An O atom (neighbours Zn at 1.91 Å (which has 3 O), In at 2.24 Å (6 O), In at 2.26 Å (5 O), In at 2.43 Å (4 O); 2.39 Å from the defect) at an O vacancy (charge +1; the missing O was bonded to 1 In and 2 Zn; nearest metals Zn at 1.8 Å, In at 2.0 Å, Zn at 2.3 Å, Zn at 3.4 Å and Zn at 3.5 Å) in amorphous In-Zn mixed oxide with a molar In-to-Zn ratio of 1:1 was studied in LAK on r2SCAN geometries (remark: a learned potential made the glass; this form is never the stable one in HSE06), where its s-orbital spin population in the atom's PAW sphere equals 0.006 electrons and its on-site p spin magnetisation within the PAW radius equals 0.062 electrons.
An In atom (neighbours O at 2.06, 2.13, 2.16, 2.19 and 2.22 Å; nearest metal In at 3.22 Å; 2.58 Å from the defect) at an O vacancy holding one H (charge 0; as H on metal; the missing O was bonded to 4 In; nearest metals In at 2.1 Å, In at 2.1 Å, In at 2.6 Å, In at 2.6 Å and In at 2.9 Å) in amorphous In-Ga-Zn-O (In:Ga:Zn = 3:1:1) was studied in r2SCAN (remark: a learned potential made the glass; it may ionize in a larger cell; this form is never the stable one in HSE06), where its s-orbital spin population in the atom's PAW sphere equals 0.010 electrons, its on-site p spin magnetisation within the PAW radius equals 0.008 electrons and its d-projected spin population within the atomic PAW sphere equals 0.006 electrons.
An H atom (neighbours Ga at 1.58 Å (which has 3 O), Ga at 1.77 Å (4 O); nearest O at 2.30 and 2.46 Å) at an O vacancy holding two H (charge +1; as unbonded H and H on metal; the missing O was bonded to 3 Ga; nearest metals Ga at 1.7 Å, Ga at 2.1 Å, Ga at 2.5 Å, Ga at 3.0 Å and Ga at 3.4 Å) in amorphous Ga-Zn oxide (Ga:Zn = 5:1) was studied in r2SCAN (remark: a learned potential made the glass; this form is never the stable one in HSE06), where its s-orbital spin population in the atom's PAW sphere equals 0.001 electrons.
Within r2SCAN, a Ga atom (neighbours O at 1.79, 1.85, 1.85 and 1.91 Å; nearest metal Ga at 3.13 Å; 4.39 Å from the defect) at an O vacancy (charge +1; the missing O was bonded to 1 In and 2 Ga; nearest metals Ga at 1.7 Å, In at 1.8 Å, Ga at 2.5 Å, Zn at 3.4 Å and In at 3.4 Å) in amorphous InGaZnO4 of low density (5.53 g/cm³) (remark: a learned potential made the glass; this form is never the stable one in HSE06) is found to have a s-orbital spin population in the atom's PAW sphere of 0.003 electrons, an on-site p spin magnetisation within the PAW radius of 0.003 electrons and a d-projected spin population within the atomic PAW sphere of 0.002 electrons.
Within r2SCAN, an In atom (neighbours O at 2.13, 2.14, 2.15, 2.15, 2.27 and 2.36 Å; nearest metal Zn at 3.08 Å; 6.1 Å from the defect) at an O vacancy holding one H (charge 0; as H on metal; the missing O was bonded to 4 Zn; nearest metals Zn at 1.7 Å, Zn at 1.8 Å, Zn at 2.3 Å, Zn at 3.2 Å and Zn at 3.4 Å) in amorphous In-Zn mixed oxide with a molar In-to-Zn ratio of 1:2 (remark: a learned potential made the glass; this form is never the stable one in HSE06) is found to have a s-orbital spin population in the atom's PAW sphere of 0.001 electrons, an on-site p spin magnetisation within the PAW radius of 0.000 electrons and a d-projected spin population within the atomic PAW sphere of 0.000 electrons.
An O atom (neighbours Ga at 1.87 Å (which has 3 O), Ga at 1.89 Å (4 O), In at 2.21 Å (5 O); 2.8 Å from the defect) at an O vacancy (charge +1; the missing O was bonded to 3 Ga; nearest metals Ga at 1.7 Å, Ga at 2.1 Å, Ga at 2.4 Å, Ga at 3.4 Å and In at 3.6 Å) in amorphous In-Ga-Zn-O (In:Ga:Zn = 1:4:1) was studied in LAK on r2SCAN geometries (remark: a learned potential made the glass; this form is never the stable one in HSE06), where its s-orbital spin population in the atom's PAW sphere equals 0.005 electrons and its on-site p spin magnetisation within the PAW radius equals 0.035 electrons.
Within HSE06 on r2SCAN geometries, an In atom (neighbours O at 2.13, 2.16, 2.20, 2.25 and 2.39 Å; nearest metal Ga at 3.00 Å; 2.0 Å from the defect) with the most spin in its sphere at an O vacancy (charge +1; the missing O was bonded to 1 In and 2 Ga; nearest metals In at 2.0 Å, Ga at 2.0 Å, Ga at 3.1 Å, Ga at 3.1 Å and Ga at 3.5 Å) in amorphous In-Ga mixed oxide with a molar In-to-Ga ratio of 1:5 (remark: a learned potential made the glass; this form is never the stable one in HSE06) is found to have a s-orbital spin population in the atom's PAW sphere of 0.114 electrons, an on-site p spin magnetisation within the PAW radius of 0.053 electrons and a d-projected spin population within the atomic PAW sphere of 0.009 electrons.
Within LAK on r2SCAN geometries, a Zn atom (neighbours O at 1.91, 1.96, 1.99 and 2.17 Å; nearest metal Ga at 2.85 Å; 4.55 Å from the defect) at an O vacancy (charge +1; the missing O was bonded to 2 Ga and 1 Zn; nearest metals Ga at 1.8 Å, Zn at 2.5 Å, Ga at 2.7 Å, Zn at 3.6 Å and Ga at 3.7 Å) in amorphous Ga-Zn mixed oxide with a molar Ga-to-Zn ratio of 1:1 (remark: a learned potential made the glass; this form is never the stable one in HSE06) is found to have a s-orbital spin population in the atom's PAW sphere of 0.003 electrons, an on-site p spin magnetisation within the PAW radius of 0.002 electrons and a d-projected spin population within the atomic PAW sphere of 0.001 electrons.
Within r2SCAN, a Zn atom (neighbours O at 1.95, 1.98, 2.03 and 2.13 Å; nearest metal Zn at 2.87 Å; 3.05 Å from the defect) at an O vacancy (charge +1; the missing O was bonded to 4 Zn; nearest metals Zn at 1.8 Å, Zn at 2.3 Å, Zn at 2.5 Å, Zn at 2.7 Å and Zn at 3.1 Å) in amorphous Ga-Zn mixed oxide with a molar Ga-to-Zn ratio of 1:5 (remark: a learned potential made the glass; it may ionize in a larger cell; this form is never the stable one in HSE06) is found to have a s-orbital spin population in the atom's PAW sphere of 0.006 electrons, an on-site p spin magnetisation within the PAW radius of 0.005 electrons and a d-projected spin population within the atomic PAW sphere of 0.005 electrons.
An O atom (neighbours In at 2.12 Å (which has 4 O), In at 2.13 Å (6 O), In at 2.15 Å (5 O); 2.91 Å from the defect) at an O vacancy (charge +1; the missing O was bonded to 1 In and 3 Zn; nearest metals Zn at 2.0 Å, In at 2.0 Å, Zn at 2.3 Å, Zn at 2.4 Å and Zn at 3.6 Å) in amorphous In-Zn oxide (In:Zn = 1:5) was studied in HSE06 on r2SCAN geometries (remark: a learned potential made the glass; this form is never the stable one in HSE06), where its s-orbital spin population in the atom's PAW sphere equals 0.005 electrons and its on-site p spin magnetisation within the PAW radius equals 0.070 electrons.
An In atom (neighbours O at 2.15, 2.16, 2.17 and 2.23 Å; nearest metal Zn at 2.95 Å; 1.94 Å from the defect) with the most spin in its sphere at an O vacancy (charge +1; the missing O was bonded to 4 In; nearest metals In at 1.9 Å, In at 2.1 Å, In at 2.4 Å, In at 2.9 Å and In at 3.7 Å) in amorphous In-Zn mixed oxide with a molar In-to-Zn ratio of 5:1 was studied in r2SCAN (remark: a learned potential made the glass; it may ionize in a larger cell; this form is never the stable one in HSE06), where its s-orbital spin population in the atom's PAW sphere equals 0.096 electrons, its on-site p spin magnetisation within the PAW radius equals 0.059 electrons and its d-projected spin population within the atomic PAW sphere equals 0.006 electrons.
Within HSE06 on r2SCAN geometries, an In atom (neighbours O at 2.12, 2.20, 2.22, 2.25, 2.28 and 2.33 Å; nearest metal Zn at 3.15 Å; 4.9 Å from the defect) at an O vacancy (charge +1; the missing O was bonded to 2 In and 2 Ga; nearest metals In at 2.0 Å, In at 2.4 Å, Ga at 2.4 Å, Ga at 2.7 Å and Zn at 3.1 Å) in amorphous In-Ga-Zn-O (In:Ga:Zn = 2:3:1) (remark: a learned potential made the glass; it may ionize in a larger cell; this form is never the stable one in HSE06) is found to have a s-orbital spin population in the atom's PAW sphere of 0.005 electrons, an on-site p spin magnetisation within the PAW radius of 0.001 electrons and a d-projected spin population within the atomic PAW sphere of 0.000 electrons.
Within LAK on r2SCAN geometries, a Zn atom (neighbours O at 2.03, 2.03, 2.07, 2.19 and 2.23 Å; H at 1.78 Å; nearest metal In at 3.13 Å; 1.78 Å from the defect) at interstitial H (charge 0; as H on metal; nearest metals Zn at 1.8 Å, Ga at 2.7 Å, Zn at 2.9 Å, In at 2.9 Å and In at 3.2 Å) in amorphous In-Ga-Zn-O (In:Ga:Zn = 1:1:2) (remark: a learned potential made the glass; the structure isn't a minimum in HSE06; this form is never the stable one in HSE06) is found to have a s-orbital spin population in the atom's PAW sphere of 0.000 electrons, an on-site p spin magnetisation within the PAW radius of 0.016 electrons and a d-projected spin population within the atomic PAW sphere of 0.061 electrons.
Within r2SCAN, an In atom (neighbours O at 2.10, 2.14, 2.16 and 2.17 Å; nearest metal Ga at 2.98 Å; 1.85 Å from the defect) at an O vacancy (charge +1; the missing O was bonded to 1 In and 2 Ga; nearest metals Ga at 1.7 Å, In at 1.8 Å, Ga at 2.8 Å, Zn at 3.3 Å and Ga at 3.4 Å) in amorphous In-Ga-Zn-O (In:Ga:Zn = 1:2:1) (remark: a learned potential made the glass; this form is never the stable one in HSE06) is found to have a s-orbital spin population in the atom's PAW sphere of 0.075 electrons, an on-site p spin magnetisation within the PAW radius of 0.059 electrons and a d-projected spin population within the atomic PAW sphere of 0.008 electrons.
Within HSE06 on r2SCAN geometries, an O atom (neighbours Zn at 1.89 Å (which has 2 O), Zn at 1.97 Å (4 O), Zn at 1.99 Å (4 O), Zn at 2.03 Å (4 O); 3.07 Å from the defect) at an O vacancy holding one H (charge 0; as H on metal; the missing O was bonded to 1 Ga and 3 Zn; nearest metals Zn at 1.8 Å, Ga at 1.9 Å, Zn at 2.2 Å, Zn at 2.7 Å and Zn at 3.5 Å) in amorphous In-Ga-Zn-O (In:Ga:Zn = 1:3:6) (remark: a learned potential made the glass; it may ionize in a larger cell; this form is never the stable one in HSE06) is found to have a s-orbital spin population in the atom's PAW sphere of 0.006 electrons and an on-site p spin magnetisation within the PAW radius of 0.049 electrons.
Within HSE06 on r2SCAN geometries, a Ga atom (neighbours O at 1.86, 1.89, 2.01 and 2.07 Å; nearest metal Zn at 2.84 Å; 1.97 Å from the defect) with the most spin in its sphere at an O vacancy (charge +1; the missing O was bonded to 1 Ga and 3 Zn; nearest metals Ga at 2.0 Å, Zn at 2.1 Å, Zn at 2.3 Å, Zn at 2.4 Å and Zn at 3.5 Å) in amorphous Ga-Zn mixed oxide with a molar Ga-to-Zn ratio of 1:2 (remark: a learned potential made the glass; this form is never the stable one in HSE06) is found to have a s-orbital spin population in the atom's PAW sphere of 0.081 electrons, an on-site p spin magnetisation within the PAW radius of 0.069 electrons and a d-projected spin population within the atomic PAW sphere of 0.007 electrons.
An In atom (neighbours O at 2.11, 2.19, 2.21, 2.23, 2.25, 2.28 and 2.51 Å; nearest metal Ga at 3.02 Å; 3.18 Å from the defect) at interstitial H (charge 0; as H on metal; nearest metals In at 2.1 Å, Ga at 2.7 Å, In at 2.8 Å, In at 3.2 Å and Ga at 3.2 Å) in amorphous In-Ga oxide (In:Ga = 2:1) was studied in HSE06 on r2SCAN geometries (remark: a learned potential made the glass; the structure isn't a minimum in HSE06; this form is never the stable one in HSE06), where its s-orbital spin population in the atom's PAW sphere equals -0.001 electrons, its on-site p spin magnetisation within the PAW radius equals -0.001 electrons and its d-projected spin population within the atomic PAW sphere equals 0.000 electrons.
An In atom (neighbours O at 2.01, 2.07, 2.12, 2.25 and 2.29 Å; nearest metal Zn at 3.10 Å; 1.98 Å from the defect) at an O vacancy (charge +1; the missing O was bonded to 3 In and 1 Ga; nearest metals In at 1.9 Å, In at 2.0 Å, Ga at 2.4 Å, In at 2.8 Å and Zn at 3.3 Å) in amorphous In-Ga-Zn oxide (In:Ga:Zn = 2:1:1) was studied in HSE06 on r2SCAN geometries (remark: a learned potential made the glass; it may ionize in a larger cell; this form is never the stable one in HSE06), where its s-orbital spin population in the atom's PAW sphere equals 0.011 electrons, its on-site p spin magnetisation within the PAW radius equals 0.013 electrons and its d-projected spin population within the atomic PAW sphere equals 0.007 electrons.
An O atom (neighbours Zn at 1.83 Å (which has 3 O), Ga at 1.85 Å (4 O), In at 2.30 Å (5 O); 2.68 Å from the defect) at an O vacancy (charge +1; the missing O was bonded to 2 In and 2 Zn; nearest metals In at 1.9 Å, In at 2.3 Å, Zn at 2.3 Å, Zn at 2.4 Å and Zn at 3.4 Å) in amorphous In-Ga-Zn oxide (In:Ga:Zn = 1:3:2) was studied in r2SCAN (remark: a learned potential made the glass; this form is never the stable one in HSE06), where its s-orbital spin population in the atom's PAW sphere equals 0.013 electrons and its on-site p spin magnetisation within the PAW radius equals 0.033 electrons.
Within HSE06 on r2SCAN geometries, an In atom (neighbours O at 2.05, 2.12, 2.15 and 2.35 Å; nearest metal In at 3.25 Å; 1.46 Å from the defect) with the most spin in its sphere at an O vacancy (charge +1; the missing O was bonded to 3 In; nearest metals In at 1.5 Å, In at 1.9 Å, In at 3.4 Å, Zn at 3.5 Å and In at 3.5 Å) in amorphous In-Zn mixed oxide with a molar In-to-Zn ratio of 2:1 (remark: a learned potential made the glass; it may ionize in a larger cell; this form is never the stable one in HSE06) is found to have a s-orbital spin population in the atom's PAW sphere of 0.089 electrons, an on-site p spin magnetisation within the PAW radius of 0.071 electrons and a d-projected spin population within the atomic PAW sphere of 0.010 electrons.
Within HSE06 on r2SCAN geometries, an In atom (neighbours O at 2.06, 2.07, 2.09, 2.21 and 2.31 Å; nearest metal Zn at 2.92 Å; 5.73 Å from the defect) at an O vacancy holding one H (charge 0; as H on metal; the missing O was bonded to 1 In, 1 Ga and 1 Zn; nearest metals Ga at 1.8 Å, Zn at 1.9 Å, In at 2.7 Å, Zn at 3.0 Å and Zn at 3.3 Å) in amorphous In-Ga-Zn-O (In:Ga:Zn = 2:1:2) (remark: a learned potential made the glass; it may ionize in a larger cell; this form is never the stable one in HSE06) is found to have a s-orbital spin population in the atom's PAW sphere of 0.005 electrons, an on-site p spin magnetisation within the PAW radius of 0.002 electrons and a d-projected spin population within the atomic PAW sphere of 0.002 electrons.
Within LAK on r2SCAN geometries, an In atom (neighbours O at 2.07, 2.10, 2.14 and 2.14 Å; nearest metal Zn at 3.01 Å; 2.26 Å from the defect) at an O vacancy (charge +1; the missing O was bonded to 3 In and 1 Zn; nearest metals Zn at 1.8 Å, In at 2.3 Å, In at 2.5 Å, In at 2.8 Å and In at 2.9 Å) in amorphous In-Ga-Zn-O (In:Ga:Zn = 5:1:6) (remark: a learned potential made the glass; it may ionize in a larger cell; this form is never the stable one in HSE06) is found to have a s-orbital spin population in the atom's PAW sphere of 0.040 electrons, an on-site p spin magnetisation within the PAW radius of 0.038 electrons and a d-projected spin population within the atomic PAW sphere of 0.011 electrons.
An H atom (neighbours Zn at 1.85 Å (which has 4 O), Zn at 1.98 Å (4 O), In at 2.35 Å (5 O); nearest O at 2.22 and 2.36 Å) with the most spin in its sphere at interstitial H (charge 0; as H on metal; nearest metals Zn at 1.8 Å, Zn at 2.0 Å, In at 2.3 Å, In at 3.0 Å and Zn at 3.1 Å) in amorphous In-Zn mixed oxide with a molar In-to-Zn ratio of 1:3 was studied in HSE06 on r2SCAN geometries (remark: a learned potential made the glass; the structure isn't a minimum in HSE06; this form is never the stable one in HSE06), where its s-orbital spin population in the atom's PAW sphere equals 0.248 electrons.
Within r2SCAN, a Ga atom (neighbours O at 1.81, 1.87 and 1.93 Å; nearest metal Zn at 3.01 Å; 1.92 Å from the defect) with the most spin in its sphere at an O vacancy (charge +1; the missing O was bonded to 2 Ga and 1 Zn; nearest metals Zn at 1.9 Å, Ga at 1.9 Å, Ga at 2.5 Å, Ga at 3.1 Å and Ga at 3.2 Å) in amorphous Ga-Zn mixed oxide with a molar Ga-to-Zn ratio of 2:1 (remark: a learned potential made the glass; this form is never the stable one in HSE06) is found to have a s-orbital spin population in the atom's PAW sphere of 0.092 electrons, an on-site p spin magnetisation within the PAW radius of 0.094 electrons and a d-projected spin population within the atomic PAW sphere of 0.008 electrons.
Within HSE06 on r2SCAN geometries, an O atom (neighbours Ga at 1.90 Å (which has 4 O), Zn at 1.99 Å (4 O), Zn at 2.14 Å (3 O), In at 2.19 Å (5 O); 3.0 Å from the defect) at an O vacancy (charge +1; the missing O was bonded to 2 In and 2 Zn; nearest metals Zn at 2.0 Å, Zn at 2.0 Å, In at 2.5 Å, In at 2.7 Å and Zn at 2.8 Å) in amorphous In-Ga-Zn-O (In:Ga:Zn = 5:1:3) (remark: a learned potential made the glass; it may ionize in a larger cell; this form is never the stable one in HSE06) is found to have a s-orbital spin population in the atom's PAW sphere of 0.009 electrons and an on-site p spin magnetisation within the PAW radius of 0.034 electrons.
Within LAK on r2SCAN geometries, an In atom (neighbours O at 2.11, 2.13, 2.16, 2.19 and 2.19 Å; nearest metal Zn at 2.93 Å; 2.36 Å from the defect) at an O vacancy (charge +1; the missing O was bonded to 2 In and 2 Zn; nearest metals In at 1.9 Å, Zn at 2.1 Å, In at 2.4 Å, Zn at 2.5 Å and Zn at 3.5 Å) in amorphous In-Ga-Zn oxide (In:Ga:Zn = 2:1:3) (remark: a learned potential made the glass; this form is never the stable one in HSE06) is found to have a s-orbital spin population in the atom's PAW sphere of 0.001 electrons, an on-site p spin magnetisation within the PAW radius of 0.002 electrons and a d-projected spin population within the atomic PAW sphere of 0.003 electrons.
A Zn atom (neighbours O at 1.97, 2.02, 2.03, 2.22 and 2.35 Å; H at 1.88 Å; nearest metal Zn at 2.99 Å; 1.88 Å from the defect) at interstitial H (charge 0; as H on metal; nearest metals Zn at 1.8 Å, Zn at 1.9 Å, Zn at 2.9 Å, Zn at 2.9 Å and Ga at 3.2 Å) in amorphous In-Ga-Zn-O (In:Ga:Zn = 1:1:4) was studied in HSE06 on r2SCAN geometries (remark: a learned potential made the glass; this form is never the stable one in HSE06), where its s-orbital spin population in the atom's PAW sphere equals -0.009 electrons, its on-site p spin magnetisation within the PAW radius equals -0.003 electrons and its d-projected spin population within the atomic PAW sphere equals 0.038 electrons.
Within HSE06 on r2SCAN geometries, a Ga atom (neighbours O at 1.85, 1.90, 1.99 and 2.03 Å; nearest metal Ga at 2.73 Å; 1.8 Å from the defect) at an O vacancy (charge +1; the missing O was bonded to 3 Ga; nearest metals Ga at 1.8 Å, Ga at 2.0 Å, Ga at 2.2 Å, In at 3.3 Å and Ga at 3.4 Å) in amorphous In-Ga mixed oxide with a molar In-to-Ga ratio of 1:2 (remark: a learned potential made the glass; this form is never the stable one in HSE06) is found to have a s-orbital spin population in the atom's PAW sphere of 0.047 electrons, an on-site p spin magnetisation within the PAW radius of 0.056 electrons and a d-projected spin population within the atomic PAW sphere of 0.015 electrons.